Simulation summary

1. Th2Se2S in R-3m: rev-vdW-DF2 magnetic moment 0.0 Bohr magnetons per atom
2. mercury beryllium telluride (HgBeTe₂) in I4̄2d: r2SCAN+rVV10 magnetic moment 0.0 Bohr magnetons per atom
3. GeSiTe3 in P-1: r2SCAN meta-GGA magnetic moment 0.0 Bohr magnetons per atom
4. Fe7Co in R-3m: r2SCAN meta-GGA magnetic moment 2.5 Bohr magnetons per atom
5. manganese iron silicide (MnFeSi) in P3̄m1: r2SCAN meta-GGA magnetic moment 0.0 Bohr magnetons per atom
6. RbSmSe4 in P4/nbm: r2SCAN+rVV10 (remark: 4f moments left out) magnetic moment 0.0 Bohr magnetons per atom
7. BiScTe3 in P2/m: r2SCAN+rVV10 magnetic moment 0.0 Bohr magnetons per atom
8. ordered SiTe₀.₅Se₀.₅ in Pm: r2SCAN+rVV10 magnetic moment 0.0 Bohr magnetons per atom
9. Ni7Be in Fm-3m: r2SCAN meta-GGA magnetic moment 0.5 Bohr magnetons per atom
10. Ag₂CdSiSe₃S in Cm: r2SCAN meta-GGA magnetic moment 0.0 Bohr magnetons per atom
11. LiCuO in I4/mmm: r2SCAN meta-GGA magnetic moment 0.0 Bohr magnetons per atom
12. Ho4Zr3O12 in P-1: r2SCAN+rVV10 (remark: 4f moments left out) magnetic moment 0.0 Bohr magnetons per atom